DFT results

MoGa3 (P42/mnm), Li substituting for Ga (3-fold site), 1 in 24
functional: DFT-HSE06
computed maximum gap around the Fermi energy: 0.321 eV
computed electronic gap between occupied and empty levels: 0.321 eV

HOSY(010) surface (P2_1/m), 7.7 Å film
functional: SCAN+rVV10
electron affinity: 1.97 eV